Within r2SCAN meta-GGA, BaMg₂As₂O₈ (#148) is found to have a lattice thermal conductivity κ_a at 300 K from r2SCAN BTE calculations of 4.25 W/mK, a lattice thermal cond. κ_latt ∥ b (T = 300 K, r2SCAN, Boltzmann eq.) of 4.25 W/mK, a phonon thermal conductivity along the c axis at 300 K from r2SCAN Boltzmann transport calculations of 1.66 W/mK, a phonon MFP at 50% of cumulative κ_L at 300 K from the Boltzmann transport equation with r2SCAN of 11.7 nm, a direction-averaged phonon thermal conductivity of the isotopically pure crystal at 300 K from the Boltzmann transport equation with r2SCAN of 3.41 W/mK and a four-phonon scattering fraction for heat-carrying modes at 300 K from the Boltzmann transport equation with r2SCAN of 9.3 %.